DFT results

crystal  symmetry  experiment  method  ΔHf [eV atom⁻¹]
TbMoSi  P4/nmm, No. 129  -  r²SCAN  -0.57
Ba₃Ge₂O₄  R3̄m, No. 166  -  r2SCAN+rVV10  -2.25
RhGeTe  Pbca, No. 61  -  r²SCAN  -0.52
NaZr₂N₃  Immm, No. 71  -  GGA-PBEsol  -1.44
CaLu₂HfSe₆  C2/m, No. 12  -  r²SCAN  -1.98
YPd  Pnma, No. 62  YPd (phase not stated): formation enthalpy = -190 kJ/mol (298 K, high temperature calorimetry)  r²SCAN  -0.92
BaY₂O₄  Pnma, No. 62  -  r²SCAN  -3.58
Al₂N  R3m, No. 160  -  r²SCAN  -0.99
NbAl  Cmmm, No. 65  -  r²SCAN  -0.35
Zr  P6₃/mmc, No. 194  -  r²SCAN  0.07
ordered Rb₀.₂₅K₀.₇₅Cu₃Se₂  P3̄m1, No. 164  -  r²SCAN  -0.51
NaY₂ScAl₂Hf₂O₁₂  I4̄2d, No. 122  -  r²SCAN  -3.54